* vacuum-separated Hf0.5Zr0.5O2 (001) slab containing 6 cation layers and constructed from the monoclinic structure (space group P21/c), alternating Hf/Zr layers, coverage of 2 HF per 27 Å² surface cell on each side: HSE06 on r2SCAN+rVV10 geometries (remark: not checked against measurements; sensitive to the arrangement of H; the k-mesh can miss a band edge) electron affinity E_ea of the termination with the lower vacuum energy 2.81 eV